Q: What does HSE06 hybrid DFT give for Li on Al's site next to S on N's site in wurtzite AlN (P63mc) (charge +1, spin 1, about Cs symmetry, nucleus: Al with 4 N at 1.87 to 1.89 Å, 1.89 Å from the atom with the most spin, mean of 4 alike)?
A: The quadrupole coupling constant C_Q(²⁷Al) is -3.62 MHz, the η is 0.80, the net spin within the atom's Voronoi cell is -0.003 electrons, the s-projected spin magnetization within the atom's PAW sphere is -0.003 electrons, the net p-electron spin within the atom's projector augmented-wave sphere is -0.005 electrons and the atomic d spin population ρ_d (PAW sphere) is 0.004 electrons.